formula, symmetry, theory, cell volume per atom [Å3/atom]
Sc₃RhZn₂, "P4/mmm, no. 123", r2SCAN+D3(BJ), 17.5